Computed values

The Mg_{Si}-Mg_{Si} associate in 4H-SiC was studied in HSE06 (remark: Mg_Si–Mg_Si(-4) may not be converged; Mg_Si–Mg_Si can rearrange into a lower defect; shallow levels aren't counted), where its lowest stable charge state equals -4 e.

the ordered BeSiAs1.5P0.5(11-1) surface (C2, No. 5) (terminated by BeSiAsP over BeAs, from the bulk band edges) was studied in r2SCAN, where its ionisation energy equals 5.38 eV.